Simulation summary

hexagonal Co₁₁Lu₃B₄ (P6/mmm, hexagonal) / r2SCAN meta-GGA / energy of formation -0.3 eV/atom
AlSb / HSE06 hybrid DFT / calculated least direct gap 2.31 eV / calculated band gap with spin-orbit coupling 1.54 eV; vs measured: smallest direct gap 2.22 eV (zincblende), band gap 1.6 eV (zincblende, 0 K)
umangite (Cu₃Se₂) / r2SCAN meta-GGA (remark: the magnetic order is undecided) / largest atomic moment 0.12 μB / magnetisation 0.07 T / size of the spin polarisation at Fermi level 25 % / lead of parallel spins over the best other order 2 meV per magnetic atom
rhombohedral Bi₂Ba₃O₈ (R3̄m, rhombohedral) / r²SCAN+rVV10 / volume 18 Å³/atom